DFT results

Calculations on monoclinic La$_{5}$Pt$_{2}$Ge$_{5}$ (C2/m) with r²SCAN yield a shear modulus μ of 29.1 GPa, a Young's modulus of 77.0 GPa, a Poisson's ratio of 0.32, a density of 7.88 g/cm3, a hydrostatic bulk modulus of 69.6 GPa and a universal elastic anisotropy (A$_{U}$) of 0.65.
With r2SCAN+U, we obtain for monoclinic MnPtSbO$_{6}$ (Pc) a shear modulus μ of 82.8 GPa, a Young's modulus of 220 GPa, a Poisson's ratio of 0.33, a density of 7.85 g/cm3, a hydrostatic bulk modulus of 209 GPa and a universal elastic anisotropy (A$_{U}$) of 1.9.
With r²SCAN, we obtain for tetragonal Cu$_{3}$SiS$_{4}$ (I$\bar{4}$2m) a shear modulus μ of 34.1 GPa, a Young's modulus of 90.8 GPa, a Poisson's ratio of 0.33, a density of 4.14 g/cm3, a hydrostatic bulk modulus of 90.3 GPa and a universal elastic anisotropy (A$_{U}$) of 0.98.
With r²SCAN, we obtain for RbLaO2 (R-3m) a shear modulus μ of 36.8 GPa, a Young's modulus of 94.2 GPa, a Poisson's ratio of 0.28, a density of 5.38 g/cm3, a hydrostatic bulk modulus of 69.0 GPa and a universal elastic anisotropy (A$_{U}$) of 0.74.